Computed values

Sr3Zn [P4/mmm], +3% biaxial strain in the (001) plane | PET-MAD-S 1.6 (machine-learned potential) | E_strained − E_unstrained: 7.172 meV atom⁻¹ | ⟨σ_∥⟩ (tension positive): 0.807 GPa
TiWMn [I4mm], -1% biaxial strain in the (110) plane | SevenNet-0 (machine-learned potential) (remark: doubtful: it relaxed to a cell whose proportions differ from the given one's by over 8%) | E_strained − E_unstrained: 2.214 meV atom⁻¹ | ⟨σ_∥⟩ (tension positive): -2.476 GPa
Ba2FePbO6 [P4/mmm] | mBEEF | electronic density of states near the Fermi level (within about 0.2 eV): 0.075 states/eV per atom | DOS spin polarization near E_F: 27.87 % | highest spin moment of any atom: 3.290 Bohr magnetons
MnGa2Al6 [P-62c] | SCAN | electronic density of states near the Fermi level (within about 0.4 eV): 0.310 states/eV per atom
TiZrBi [P4/nmm] | vdW-DF3-opt2 | formation energy: -0.16 eV/atom
NiPtO4 [P-3m1], -3% uniaxial strain along [0001] | TM (remark: doubtful: the gap is so narrow that the bands may be inverted) | m_e*: 1.12 m_0
triiron aluminide [Fm-3m], -2.4% uniaxial strain along [111] | r²SCAN (remark: doubtful) | volume per atom: 12.0 Å^3/atom
Ca3SeTe2 [P-3m1] | r²SCAN | bulk modulus K: 43 GPa